First-principles data

BaSrF2Cl2 (space group Imma) by HSE06@PBE => calculated bandgap 7.09 eV
AlB3N3P (space group Pmm2) by PET-OMat-S+D3(BJ) (machine-learned potential) => lowest optical phonon frequency at Γ (imaginary shown as negative) -63.84 cm⁻¹
Cd$_3$O$_4$Zn (space group P-43m), under biaxial strain of +1% in the (001) plane, other dimensions fixed by GGA-PBE => mean distance to the closest neighbouring atom 2.103 angstrom, d$_{min}$(O–first shell) 2.026 angstrom, first-shell O bond distance (max.) 2.232 angstrom
SrCa6Cd (space group P4/mmm), +0.8% biaxial strain in the (001) plane by GGA-PBEsol => DOS within ~0.2 eV of E$_F$ 1.033 states/eV per atom, strain energy E$_s$ 0.121 meV/atom, average in-plane stress (tensile positive) 0.119 GPa